Computed values

Tl2H2Te (R-3m) / r²SCAN+rVV10 / basal-plane hole effective mass 0.37 m₀ / c-axis hole effective mass 0.46 m₀
Pd$_{2}$AuIn$_{4}$ (R$\bar{3}$m) / r²SCAN / elastic constant C$_{11}$ 93.4 GPa / elastic constant C$_{12}$ 86.1 GPa / elastic constant C$_{13}$ 78.0 GPa / elastic constant C$_{33}$ 139 GPa / elastic constant C$_{44}$ 35.5 GPa / elastic constant C$_{14}$ 3.0 GPa
NbFe4Au (F-43m) / r²SCAN / Nb 4d PDOS per atom integrated over occupied states 4.4 / centroid of the occupied Nb 4d PDOS (E$_{F}$ = 0) -2.60 eV / Fe 3d PDOS per atom integrated over occupied states 6.8 / centroid of the occupied Fe 3d PDOS (E$_{F}$ = 0) -2.61 eV / Au 5d PDOS per atom integrated over occupied states 9.6 / centroid of the occupied Au 5d PDOS (E$_{F}$ = 0) -5.37 eV
Ba$_{3}$Dy$_{2}$O$_{5}$Cl$_{2}$ (I4/mmm) / r²SCAN / ⟨V$_{Bader}$⟩(Ba) 25.2 Å^3 / ⟨V$_{Bader}$⟩(Dy) 13.4 Å^3 / ⟨V$_{Bader}$⟩(O) 15.8 Å^3 / ⟨V$_{Bader}$⟩(Cl) 31.1 Å^3
FeWTe$_{2}$ (P3m1) / r²SCAN+rVV10 / average Fe Bader charge -0.20 e / average W Bader charge 0.81 e / average Te Bader charge -0.31 e
Rb2Cd2PoO6 (C2/m) / r²SCAN shifted to the HSE06 gap / refractive index at 589 nm approximately along c* 1.90 / index of refraction at 589 nm along a principal axis tilted 5° from a 1.98 / index of refraction for b-polarized light (589 nm) 1.99
VRuB$_{2}$ (Pmc2$_{1}$) / r²SCAN / ⟨V$_{Bader}$⟩(V) 8.4 Å^3 / ⟨V$_{Bader}$⟩(Ru) 13.7 Å^3 / ⟨V$_{Bader}$⟩(B) 7.6 Å^3
Ta4Ru5Al (P4/mmm) / r²SCAN / colour parameter L* 77 / CIE a* -1 / CIE 1976 b* coordinate -3 / colour coordinate C* (CIELAB) 3